First-principles data

r2SCAN+rVV10 run on Rb3Cd2Cl7 (space group I4/mmm), (001) surface finished: semilocal ionisation energy = 6.42 eV, semilocal electron affinity = 3.20 eV
r2SCAN+rVV10 run on HgInIO6 (space group P321), (10-10) surface finished: semilocal ionisation energy = 8.13 eV, semilocal electron affinity = 7.33 eV
r2SCAN+rVV10 run on thallium tin fluoride (TlSn₂F₅) (space group P2₁/m), (010) surface plane, against: Si finished: semilocal ionisation energy = 5.97 eV, semilocal electron affinity = 2.61 eV
r2SCAN+rVV10 run on PbNaIO₆ (0001) (space group P312) finished: semilocal ionisation energy = 6.72 eV, semilocal electron affinity = 4.63 eV
r2SCAN+rVV10 run on palladium tin fluoride (PdSnF₈) (space group C2/m), (100) surface plane finished: semilocal ionisation energy = 9.79 eV, semilocal electron affinity = 8.78 eV
r2SCAN+rVV10 run on LiTl3Cl6 (space group Fm-3m), (110) surface finished: semilocal ionisation energy = 7.76 eV, semilocal electron affinity = 5.62 eV
r2SCAN+rVV10 run on indium gallium tin sulfide (In₂Ga₂Sn₅S₁₆) (space group P3̄m1), (0001) surface plane finished: semilocal ionisation energy = 7.02 eV, semilocal electron affinity = 6.96 eV
r2SCAN+rVV10 run on HgWO4 (space group C2/c), (111) surface finished: semilocal ionisation energy = 7.62 eV, semilocal electron affinity = 4.94 eV